First-principles data

## CaNi2O4 (C2/c, #15)
HSE06 results
optical permittivity ε_opt: 5.72
refraction index: 2.39
optical birefringence: 0.283
sub-bandgap reflectance: 0.168
clamped-ion polarisability: 11.3 Å³ per formula unit

## Sr2WN3 (P-1)
r2SCAN results
optical permittivity ε_opt: 5.79
ionic part of the relative permittivity: 8.38
refraction index: 2.41
optical birefringence: 0.242
sub-bandgap reflectance: 0.170
clamped-ion polarisability: 15.2 Å³ per formula unit

## MnZrF6·5H2O (C2, #5)
HSE06 results
optical permittivity ε_opt: 2.20
refraction index: 1.48
optical birefringence: 0.027
sub-bandgap reflectance: 0.038
clamped-ion polarisability: 14.4 Å³ per formula unit

## La4N2Se3 (C2/m)
HSE06 results
optical permittivity ε_opt: 6.49
refraction index: 2.55
optical birefringence: 0.087
sub-bandgap reflectance: 0.190
clamped-ion polarisability: 35.3 Å³ per formula unit

## CuGaTeSe (I2_12_12_1, #24)
r2SCAN and r2SCAN+rVV10 results
optical permittivity ε_opt: 10.7
ionic part of the relative permittivity: 2.16
refraction index: 3.28
optical birefringence: 0.037
sub-bandgap reflectance: 0.284
clamped-ion polarisability: 17.6 Å³ per formula unit

## C14H14CoN8O2 (P2_1/c, #14)
HSE06 results
optical permittivity ε_opt: 2.97
refraction index: 1.72
optical birefringence: 0.327
sub-bandgap reflectance: 0.071
clamped-ion polarisability: 35.2 Å³ per formula unit

## hexagonal antiperovskite Ba3BiN
r2SCAN and r2SCAN+rVV10 results
optical permittivity ε_opt: 9.73
ionic part of the relative permittivity: 22.2
refraction index: 3.12
optical birefringence: 0.107
sub-bandgap reflectance: 0.265
clamped-ion polarisability: 29.8 Å³ per formula unit

## CaSnO3 (Pnma, #62)
r2SCAN results
optical permittivity ε_opt: 3.94
ionic part of the relative permittivity: 12.3
refraction index: 1.98
optical birefringence: 0.011
sub-bandgap reflectance: 0.109
clamped-ion polarisability: 7.30 Å³ per formula unit

## BaV4O8 (C2/m, #12)
HSE06 results
optical permittivity ε_opt: 4.28
refraction index: 2.07
optical birefringence: 0.633
sub-bandgap reflectance: 0.121
clamped-ion polarisability: 23.6 Å³ per formula unit

## HgV2(P2O7)2 (P-1)
r2SCAN+U and HSE06 results
optical permittivity ε_opt: 3.08
ionic part of the relative permittivity: 5.02
refraction index: 1.75
optical birefringence: 0.103
sub-bandgap reflectance: 0.075
clamped-ion polarisability: 25.5 Å³ per formula unit

## BaNb2O6 (Pbam, #55)
HSE06 results
optical permittivity ε_opt: 4.54
refraction index: 2.13
optical birefringence: 0.240
sub-bandgap reflectance: 0.131
clamped-ion polarisability: 16.2 Å³ per formula unit

## BaSiB2Se6 (P1, #1)
HSE06 results
optical permittivity ε_opt: 6.16
refraction index: 2.48
optical birefringence: 0.094
sub-bandgap reflectance: 0.181
clamped-ion polarisability: 34.5 Å³ per formula unit